Simulation summary

1. Mn7Fe [Fm-3m]: WC density of states N(E) averaged over approximately EF ± 0.2 eV 1.413 states/eV per atom
2. Ta2IrGe2 [P4/mbm]: r2SCAN density of states N(E) averaged over approximately EF ± 0.2 eV 0.734 states/eV per atom
3. hexagonal TaB2: HSE06 density of states N(E) averaged over approximately EF ± 0.2 eV 0.274 states/eV per atom, mean Fermi velocity ⟨vF⟩ 10.56 10⁵ m/s
4. Pd3S [Cmcm], +2% biaxial strain in (010), no Poisson relaxation: HSE06 density of states N(E) averaged over approximately EF ± 0.2 eV 0.206 states/eV per atom
5. MnCo4MgAl2 [Pmmm]: PBEsol density of states N(E) averaged over approximately EF ± 0.2 eV 0.596 states/eV per atom, spin polarization near EF 47.42 %, shear modulus (VRH average) 105.8 GPa, E_VRH 263.7 GPa, largest local magnetic moment (spin contribution) 2.543 Bohr magnetons, ν_VRH 0.245
6. MgZnSn [P6_3/mmc], cell parameters taken from MgZnGe: HSEsol density of states N(E) averaged over approximately EF ± 0.2 eV 0.137 states/eV per atom
7. Zr2Sn [I4/mmm]: r2SCAN density of states N(E) averaged over approximately EF ± 0.2 eV 0.750 states/eV per atom, ΔE relative to I4/mcm -24.13 meV atom⁻¹
8. TaPd [P4/nmm], (001)-plane biaxial strain: +3%: rSCAN density of states N(E) averaged over approximately EF ± 0.2 eV 0.541 states/eV per atom, mean Fermi velocity ⟨vF⟩ 4.449 10⁵ m/s